Calculated properties

According to Stillinger-Weber (force field), HgCd2SeTe2 (P3m1) has a bulk modulus of 46 GPa.

According to OFR2, TaW3Mo4 intermetallic (Pmmm) has a density of states within about 0.2 eV of the Fermi level of 0.519 states/eV per atom.

According to MS-PBEl, In4AsSb3 (Amm2) has a formation energy of -0.13 eV per atom.

At the hybrid DFT (HSE06) level, TiNi2Al intermetallic (I4/mmm) shows a density of states within about 0.4 eV of the Fermi level of 0.554 states/eV per atom.

According to DD-RSH-CAM, zirconium molybdate (ZrMo2O8) (Pmn21) (under uniaxial strain of +2% in the [001] direction) has a calculated band gap of 6.47 eV.

According to DFT (LDA), ordered chalcopyrite zinc tin phosphide (under uniaxial strain of -0.8% in the [001] direction) has an energy relative to the unstrained cell of 0.357 meV/atom and a uniaxial stress, positive in tension of -0.648 GPa.

According to DFT (PBEsol), Li2NaSeCl (I4mm) (remark: doubtful: the cell is unstable against strain in DFT) has an elastic constant C11 of 47.87 GPa, an elastic constant C12 of 0.55 GPa, an elastic constant C13 of -0.39 GPa, an elastic constant C33 of 11.55 GPa and an elastic constant C44 of -6.64 GPa.

At the DFT (r2SCAN) level, ScSO (Cm) shows a density of 3.326 g/cm³, a mean distance to the nearest neighbour of 2.010 Å, a mean distance from O to its nearest neighbour of 1.874 Å and a mean distance from S to its nearest neighbour of 2.116 Å.

At the DFT (r2SCAN) level, ZnBe4S2Se3 (Imm2) shows a static dielectric constant of 7.9.

At the PET-OMat-S (machine-learned potential) level, Cu4SnPbTe6 (Cm) shows a volume of 29.9 Å³ per atom.

According to PET-OMat-S (machine-learned potential), SnPb3SeTe3 (P4/mmm) (+2% biaxial strain parallel to (001)) has a volume of 34.7 Å³ per atom.

According to PBEsol+SOC, HfCoPt2 intermetallic (P4/mmm) has a net magnetic moment of 0.21 μB per atom.

According to DFT (PBEsol), Fe4Y2Si3Ge (Amm2) (+2.4% biaxial strain parallel to (001)) (remark: without LO-TO splitting) has a highest zone-center phonon frequency of 416 cm⁻¹.

At the DFT (PBEsol) level, the indium gallium aluminum antimonide InGaAl2Sb4 (P-4m2) shows a transverse speed of sound in a polycrystal of 2.327 km/s and an elastic Debye temperature of 247.2 K.

At the DFT (r2SCAN) level, AlGa5P4Sb2 (Pmm2) (+0.75% biaxial strain parallel to (001)) shows an energy relative to the unstrained cell of 0.991 meV/atom and a mean in-plane stress, positive in tension of 0.916 GPa.

At the hybrid DFT (HSE06) level, Hf8CN (Fm-3m) shows a calculated band gap of 0.00 eV.

According to rev-vdW-DF2, tellurium disulfide (TeS2) (R-3m) has a volume of 24.9 Å³ per atom.

At the MACE-MPA-0+D3(BJ) (machine-learned potential) level, stannite Cu2ZnGeS4 (I-42m) (+1.6% uniaxial strain along [001]) shows an energy relative to the unstrained cell of 0.685 meV/atom and a uniaxial stress, positive in tension of 0.761 GPa.

At the DFT (PBEsol) level, Rb2AuF (R-3m) shows a static dielectric constant of 7.7.

At the DFT (PBEsol) level, CdCuOS (P4/nmm) (+1.5% biaxial strain in the (100) plane, other dimensions held) shows a density of states within about 0.2 eV of the Fermi level of 0.301 states/eV per atom, an energy relative to the unstrained cell of 3.309 meV/atom and a mean in-plane stress, positive in tension of 2.143 GPa.

According to DFT (PBEsol), the magnesium cadmium tin antimonide MgCdSn2Sb4 (I-4) has a lowest optical phonon at the zone centre (negative if imaginary) of 33.32 cm⁻¹.

According to r2SCAN+D3(BJ), CsKLi2Te2 (P4mm) has a highest zone-centre vibration of the computed cell of 337.8 cm⁻¹.

According to PET-OMat-S (machine-learned potential), the cadmium mercury zinc telluride CdHg2ZnTe4 (P-4m2) has a formation energy of -0.30 eV per atom.

At the r2SCAN+D3(BJ)-ATM level, rubidium hexafluorotantalate (RbTaF6) (Fm-3m) ([001] axis strained by +2%, remaining dimensions unchanged) (remark: without LO-TO splitting) shows a highest zone-center phonon frequency of 692 cm⁻¹.